First-principles data

Formula	Space group	Case	Functional	Formation energy per atom [eV atom⁻¹]
trigonal ZrB3	P-31m	-	DFT (r2SCAN)	-0.70
(NH4)2K3Al4TaF22	P1	-	hybrid DFT (HSE06)	-2.76
InHfSbS5	Pnma	-	r2SCAN+rVV10	-0.98
orthorhombic CdAuS2	Cmmm	-	DFT (r2SCAN)	-0.38
monoclinic V3Sb2	C2/m	-	r2SCAN+rVV10	-0.25
tetragonal LaTiN2	P4/nmm	-	DFT (r2SCAN)	-1.68
MgSc2HfSe6	C2/m	no spin	r2SCAN+rVV10	-1.73
monoclinic Rh2OS2	P21/m	-	r2SCAN+rVV10	-0.62
RbCaVO4	P21/m	-	DFT (r2SCAN)	-2.82
Zr2VCrAs2	Pmc21	-	DFT (r2SCAN)	-0.87
orthorhombic LaGa2P3	Cmc21	-	r2SCAN+rVV10	-0.74
monoclinic GaHfN2	P2/m	-	DFT (r2SCAN)	-0.93
rhombohedral Ba4LaTi5H6O9	R3m	-	DFT (r2SCAN)	-2.26
hexagonal FeGaMoO6	P-6m2	-	r2SCAN+U	-1.82
Co5Ga8	P4/mmm	-	DFT (r2SCAN)	-0.18
hexagonal CoPb	P63/mmc	-	DFT (r2SCAN)	0.36